Compound, Symmetry, Case, Functional, Remark, Vacuum work function [eV]
CaHgSn (10-10) surface, "P6_3mc, no. 186", 12.5 Å film, hybrid DFT (HSE06), doubtful, 4.1
RhCu4Al5, -, "(110) film, about 9 Å thick ({310} on the underlying cubic axes)", MGGAC, -, 4.3
YIrGa (001) surface, "Pnma, no. 62", 7.7 Å film, DFT (r2SCAN), -, 2.9
IrCu3 (11-20) surface, "R-3m, no. 166", 5.2 Å film, r2SCAN+SOC, -, 4.7